Al4Ge (I4/m) was studied in TPSS, where its calculated electronic band gap equals 0.00 eV.